DFT results

1. amorphous phase of InGaZnO4 (3 K/ps quench), Zn atom (bonded to 4 O; 3.70 Å from the defect) at an O vacancy (charge +2; the missing O was bonded to 2 In, 1 Ga and 1 Zn; nearest metals Zn at 2.3 Å, Ga at 2.3 Å, In at 2.4 Å, In at 2.4 Å and Zn at 3.7 Å): r2SCAN meta-GGA (remark: not checked against measurements; a learned potential made the glass; without the cell's charged background, about 0.2 eV higher per unit of positive charge; with the core hole its sign may differ) initial-state Zn 1s binding-energy shift (relative to its element's mean in the defect-free film) 0.12 eV, initial-state Zn 1s binding-energy shift (relative to the same atom without the defect) 0.04 eV
2. TiI4* → TiI3* + I* on Si-terminated C54-TiSi2(111) with preadsorbed CH3 at 8.8 nm⁻², cell cross-section 1.36 nm^2: harmonic transition-state theory on RPBE//rev-vdW-DF2 (remark: the surface itself rearranges; the layer rearranges into a higher form than its reference, and a lower one may exist; may include a further rebuilding of the surface; may be too fast, as any rise to the separated fragments isn't counted) log10 of the reaction probability per collision from the gas (300 °C, if the layer doesn't block it) -26.3
3. reaction Ti(CH3)(NH2)Cp2* → Ti(CH3)Cp2* + NH2* on N/Ti-terminated TiN(100): rev-vdW-DF2 (remark: this method missed its lab check; the barrier may be too low, as DFT didn't follow the whole path) activation barrier from the adsorbed reactant 1.19 eV
4. monoclinic HfO2 [P21/c], Lu on Hf's site next to Ta on Hf's site, in its lowest form at each charge: DD-r²SCAN (remark: not checked against measurements) transition level above valence band (+1/0) 0.78 eV, pressure coefficient of the transition level's height above the valence band (+1/0) 1 meV/GPa, pressure coefficient of the transition level's depth below the conduction band (+1/0) 7 meV/GPa
5. η2-CuAl(001) (Al/Cu-terminated, axes b < c < a) with a NH3 adlayer, cell cross-section 1.23 nm^2: harmonic free energies on rev-vdW-DF2 (remark: not checked against measurements; rough, and ignores reactions) equilibrium coverage (200 °C, under 10 Pa of NH3) 0.0 per nm², equilibrium coverage (300 °C, under 10 Pa of NH3) 0.0 per nm², equilibrium coverage (400 °C, under 10 Pa of NH3) 0.0 per nm²
6. α-PdCl2, (110) surface, reaction Pd* + 2 Cl* + CH3CN(g) → Pd vacancy + PdCl2(CH3CN)(g) at a top Pd atom (originally bonded to 4 Cl), 1.55 nm^2 surface supercell: r²SCAN+rVV10 (remark: not checked against measurements) overall reaction energy per atom removed 3.90 eV
7. CH3 on Rh(100): rev-vdW-DF2 (remark: this method missed its lab check on binding energies) harmonic free energy of adsorption at 10 Pa (200 °C) -1.01 eV, harmonic free energy of adsorption at 10 Pa (300 °C) -0.77 eV, harmonic free energy of adsorption at 10 Pa (400 °C) -0.54 eV
8. silicon dangling bond with two O back-bonds and one Si back-bond near the SiO2/Si(111) interface, 1.4 Å into the amorphous SiO2 from interface 1, total charge 0, reaction: Si• + HCl → Si-Cl + H: HSE06 + transition-state theory with a kT/h prefactor (remark: one path at one site in one model; the released atom ends up bonded, not free; an end point may not be fully relaxed; more than one step, with one saddle converged; not checked against measurements) log10 of the zero-point-corrected reverse rate per second (at 125 °C) -4.0, log10 of the zero-point-corrected reverse rate per second (at 400 °C) 3.2